Within hybrid DFT (HSE06), Zn₆Au₃La₂ (P31m) is found to have an electronic DOS in a window of about ±0.4 eV centered on the Fermi energy of 0.498 states/eV per atom.
Within DFT (r2SCAN), In₂Mg₆N (P4/mmm) is found to have a cell length a of 4.384 Å and a lattice parameter c of 8.944 Å.
The (1 1 0) facet of CoRu₄Ta₂Ti₃ (P4mm) (6.4 Å thick film) was studied in DFT (PBEsol), where its theoretical energy gap equals 0.00 eV.
Within SOGGA, GaCdNO (Pca2₁) is found to have a hole effective mass (harmonic mean over directions) of 1.329 m_e.
As substituting for Sb (site 2 of 3) in In5AlSb6 (P-4m2) (1 in 24) was studied in DFT (LDA) (remark: doubtful: it includes the strain energy of another functional's geometry), where its substitution energy equals -0.25 eV.
A neutral Ga antisite on the Ag site (site 1 of 3) in Ga₃ZnAg₄La₂ (P-4m2) (30 atoms/cell) was studied in DFT (r2SCAN), where its electronic DOS in a window of about ±0.4 eV centered on the Fermi energy equals 0.555 states/eV per atom.
Ni₄SrO₈ (R-3m) was studied in PET-OMat-S (machine-learned potential) (remark: doubtful: the cell is unstable against strain in DFT), where its single-crystal elastic constant C44 equals 20.84 GPa and its ν_VRH equals 0.283.
Mg2La2Sb2N (I4/mmm) was studied in PET-OMAD-S (machine-learned potential), where its G_Hill equals 21.05 GPa, its VRH Young's modulus equals 56.89 GPa, its single-crystal elastic constant C11 equals 97.16 GPa, its single-crystal elastic constant C12 equals 67.42 GPa, its single-crystal elastic constant C13 equals 30.28 GPa and its single-crystal elastic constant C33 equals 123.3 GPa.